Computed values

* SnCdSe2 [Pmmn]: r2SCAN+rVV10 density 5.666 g/cm³, mean nearest-neighbour (NN) spacing 2.693 Å, lattice parameter along the a axis 4.325 Å, cell parameter along the b axis 4.355 Å, lattice parameter c 12.11 Å, average Cd-site bond length (4 nearest neighbors) 2.711 Å
* CaMoSe4 [I41/a]: DFT-PBEsol density 4.708 g/cm³, mean nearest-neighbour (NN) spacing 2.439 Å, lattice parameter along the a axis 6.368 Å, lattice parameter c 15.72 Å, average distance from the Se site to its first coordination shell 2.321 Å